Calculated properties

an optimally tuned hybrid (PBE-based, with a spin-orbit correction) gives BaHgO2 (P6_3/mmc) a min. direct gap minus Eg (optimally tuned hybrid DFT) of 0.33 eV.
an optimally tuned hybrid (PBE-based, with a spin-orbit correction) predicts that Ca2HfO4 (P2_1/c) has a min. direct gap minus Eg (optimally tuned hybrid DFT) of 0.03 eV.
an optimally tuned hybrid (PBE-based, with a spin-orbit correction) gives Tl2HgSnSe4 (I-42m) a min. direct gap minus Eg (optimally tuned hybrid DFT) of 0.00 eV.
an optimally tuned hybrid (PBE-based, with a spin-orbit correction) gives Lu(CN2)F (Pmmm) a min. direct gap minus Eg (optimally tuned hybrid DFT) of 0.47 eV.
an optimally tuned hybrid (PBE-based) predicts that LiCaN (Pnma) has a min. direct gap minus Eg (optimally tuned hybrid DFT) of 0.00 eV, a tuned short-range exact-exchange admixture of 17.4 % and a mean-square spread of the Wannier orbital chosen for optimal tuning of 1.97 Å².
an optimally tuned hybrid (PBE-based, with a spin-orbit correction) predicts that BaAg2GeS4 (I-42m) has a min. direct gap minus Eg (optimally tuned hybrid DFT) of 0.44 eV.
an optimally tuned hybrid (PBE-based, with a spin-orbit correction) predicts that Tl3AsS3 (R3m) has a min. direct gap minus Eg (optimally tuned hybrid DFT) of 0.00 eV.
an optimally tuned hybrid (PBE-based) gives MgF2·5H2O (P-1) a min. direct gap minus Eg (optimally tuned hybrid DFT) of 0.07 eV, a tuned short-range exact-exchange admixture of 42.4 % and a mean-square spread of the Wannier orbital chosen for optimal tuning of 1.12 Å².
an optimally tuned hybrid (PBE-based, with a spin-orbit correction) predicts that Rb3YBr6 (R3) has a min. direct gap minus Eg (optimally tuned hybrid DFT) of 0.00 eV.
an optimally tuned hybrid (PBE-based, with a spin-orbit correction) gives alpha-GaGeTe a min. direct gap minus Eg (optimally tuned hybrid DFT) of 0.00 eV.
an optimally tuned hybrid (PBE-based, with a spin-orbit correction) gives Cs2Hg3Te4 (Ibam) a min. direct gap minus Eg (optimally tuned hybrid DFT) of 0.00 eV.
an optimally tuned hybrid (PBE-based, with a spin-orbit correction) gives LaBiO2Te (Cmcm) a min. direct gap minus Eg (optimally tuned hybrid DFT) of 0.18 eV.
an optimally tuned hybrid (PBE-based, with a spin-orbit correction) predicts that chalcopyrite AgAlSe2 has a min. direct gap minus Eg (optimally tuned hybrid DFT) of 0.00 eV.
an optimally tuned hybrid (PBE-based, with a spin-orbit correction) predicts that LuBr3 (R-3) has a min. direct gap minus Eg (optimally tuned hybrid DFT) of 0.31 eV.
an optimally tuned hybrid (PBE-based, with a spin-orbit correction) predicts that Ba2GaTaO6 (Fm-3m) has a min. direct gap minus Eg (optimally tuned hybrid DFT) of 0.00 eV.
an optimally tuned hybrid (PBE-based, with a spin-orbit correction) predicts that AuCN (P6mm) has a min. direct gap minus Eg (optimally tuned hybrid DFT) of 0.34 eV.
an optimally tuned hybrid (PBE-based, with a spin-orbit correction) predicts that MgIn2Se4 (I-42m) has a min. direct gap minus Eg (optimally tuned hybrid DFT) of 0.00 eV.
an optimally tuned hybrid (PBE-based, with a spin-orbit correction) predicts that CsPbIO6 (P312) has a min. direct gap minus Eg (optimally tuned hybrid DFT) of 0.11 eV.
an optimally tuned hybrid (PBE-based) gives CaB4O7 (Pmn21) a min. direct gap minus Eg (optimally tuned hybrid DFT) of 0.34 eV, a tuned short-range exact-exchange admixture of 36.0 % and a mean-square spread of the Wannier orbital chosen for optimal tuning of 0.82 Å².
an optimally tuned hybrid (PBE-based, with a spin-orbit correction) gives K2CuAuCl6 (P2_1/c) a min. direct gap minus Eg (optimally tuned hybrid DFT) of 0.07 eV.
an optimally tuned hybrid (PBE-based, with a spin-orbit correction) predicts that BeGeN2 (Pmc2_1) has a min. direct gap minus Eg (optimally tuned hybrid DFT) of 0.00 eV.
an optimally tuned hybrid (PBE-based, with a spin-orbit correction) gives defect chalcopyrite CdGa2Te4 a min. direct gap minus Eg (optimally tuned hybrid DFT) of 0.07 eV.